We ran MEAM (force field) on wurtzite AlN (P63mc) (+2% uniaxial strain along [11-20]) and found that its total energy per atom referenced to zero strain is 1.695 meV per atom and its σ (uniaxial, tension positive) is 2.064 GPa.
When rock salt lithium fluoride (ε_[001] = +3%, uniaxial) is calculated with DFT-r2SCAN, the total energy per atom referenced to zero strain is 2.015 meV per atom and the σ (uniaxial, tension positive) is 3.292 GPa.
When stishovite (SiO2) (P42/mnm) (+1% uniaxial strain along [100]) is calculated with PET-OMAD-S (machine-learned potential), the total energy per atom referenced to zero strain is 0.772 meV per atom and the σ (uniaxial, tension positive) is 3.165 GPa.
We ran DFT-PBE on SiGe (Pmma) (-0.5% biaxial strain in the (001) plane) and found that its total energy per atom referenced to zero strain is 0.517 meV per atom and its mean in-plane stress (negative in compression) is -0.728 GPa.
We ran DFT-PBEsol on zinc blende beryllium selenide (+2.4% [110] uniaxial strain, lateral dimensions fixed) and found that its total energy per atom referenced to zero strain is 4.188 meV per atom and its σ (uniaxial, tension positive) is 3.580 GPa.
We ran DFT-PBEsol on wurtzite gallium(III) nitride (-2.25% biaxial strain parallel to (0001), zero out-of-plane strain) and found that its total energy per atom referenced to zero strain is 19.82 meV per atom.
When hcp Zn (P63/mmc) (+3.6% uniaxial strain along [11-20], other dimensions held) is calculated with DFT-PBEsol (remark: doubtful: the k-mesh, or the interpolation on it, may be too coarse), the total energy per atom referenced to zero strain is 9.525 meV per atom and the σ (uniaxial, tension positive) is 5.627 GPa.
We ran PET-OMat-S (machine-learned potential) on shandite-type Ni3Sn2S2 (#166) (biaxially strained by +0.75% in the (0001) plane) and found that its total energy per atom referenced to zero strain is 0.632 meV per atom and its mean in-plane stress (negative in compression) is 0.791 GPa.
We ran DFT (LDA) on orthorhombic LiC (#71) (biaxially strained by +1.6% in the (001) plane) and found that its total energy per atom referenced to zero strain is 1.692 meV per atom and its mean in-plane stress (negative in compression) is 2.124 GPa.
When beta-LiAl (Fd-3m) (-2% biaxial strain in the (001) plane) is calculated with PET-OMat-S (machine-learned potential), the total energy per atom referenced to zero strain is 2.621 meV per atom and the mean in-plane stress (negative in compression) is -1.267 GPa.
We ran PET-OMat-S (machine-learned potential) on hexagonal lithium phosphide (+1.5% biaxial strain parallel to (11-20), zero out-of-plane strain) and found that its total energy per atom referenced to zero strain is 2.099 meV per atom and its mean in-plane stress (negative in compression) is 1.479 GPa.
We ran GFN1-xTB (tight binding) on zinc-blende GaAs (F-43m) (-4.5% biaxial strain in the (001) plane, other dimensions held) and found that its total energy per atom referenced to zero strain is 42.28 meV per atom and its mean in-plane stress (negative in compression) is -7.130 GPa.
We ran DFT-PBE on trigonal BaAlGeH (#156) (ε_[0001] = +0.8%, uniaxial) and found that its total energy per atom referenced to zero strain is 0.200 meV per atom and its σ (uniaxial, tension positive) is 0.434 GPa.
We ran MEAM (force field) on rock salt niobium monocarbide (biaxially strained by -1.6% in the (001) plane) and found that its total energy per atom referenced to zero strain is 11.76 meV per atom and its mean in-plane stress (negative in compression) is -10.27 GPa.
When ceria (cerium dioxide) (biaxially strained by +1.5% in the (001) plane) is calculated with SevenNet-l3i5 (machine-learned potential), the total energy per atom referenced to zero strain is 6.625 meV per atom and the mean in-plane stress (negative in compression) is 5.108 GPa.
When trigonal AlBP2 (#156) (ε_[1-100] = -1.5%, uniaxial) is calculated with DFT-r2SCAN, the total energy per atom referenced to zero strain is 2.254 meV per atom and the σ (uniaxial, tension positive) is -2.982 GPa.
When infinite-layer CaCuO2 (biaxially strained by +2% in the (100) plane) is calculated with PET-OMat-S (machine-learned potential), the total energy per atom referenced to zero strain is 5.806 meV per atom and the mean in-plane stress (negative in compression) is 3.650 GPa.
When tetragonal InAl2PAs2 (#119) (biaxially strained by -0.75% in the (001) plane) is calculated with PET-OMat-S (machine-learned potential), the total energy per atom referenced to zero strain is 0.837 meV per atom and the mean in-plane stress (negative in compression) is -0.741 GPa.
We ran PBEsol+D3(BJ) on cubic cesium auride (#221) (+1% biaxial strain parallel to (001), zero out-of-plane strain) and found that its total energy per atom referenced to zero strain is 0.864 meV per atom and its mean in-plane stress (negative in compression) is 0.429 GPa.
When tetragonal calcium acetylide (+3% [110] uniaxial strain, lateral dimensions fixed) is calculated with PW91, the total energy per atom referenced to zero strain is 3.681 meV per atom and the σ (uniaxial, tension positive) is 2.514 GPa.
When tetragonal Sr2ZnN2 (#139) (biaxially strained by +2.25% in the (001) plane) is calculated with vdW-DF-C09, the total energy per atom referenced to zero strain is 9.198 meV per atom and the mean in-plane stress (negative in compression) is 3.371 GPa.
We ran PET-MAD-S 1.6 (machine-learned potential) on cubic vanadium (#229) (biaxially strained by -0.5% in the (001) plane) and found that its total energy per atom referenced to zero strain is 0.393 meV per atom and its mean in-plane stress (negative in compression) is -0.916 GPa.
When face-centered cubic palladium (ε_[001] = -1.2%, uniaxial) is calculated with GFN1-xTB (tight binding), the total energy per atom referenced to zero strain is -0.095 meV per atom and the σ (uniaxial, tension positive) is -0.185 GPa.
When magnesium aluminum oxide spinel (biaxially strained by -1.5% in the (001) plane) is calculated with DFT-PBEsol, the total energy per atom referenced to zero strain is 3.591 meV per atom and the mean in-plane stress (negative in compression) is -3.891 GPa.